Al4 As3 P1 [#156]
functional: GGA-PBEsol
formation energy: -0.5 eV/atom

C4 Si1 Ta1 Zr2 [#156], under an applied pressure of 4.5 GPa
functional: GGA-PBEsol
remark: without LO-TO splitting
highest zone-center phonon frequency: 794 cm-1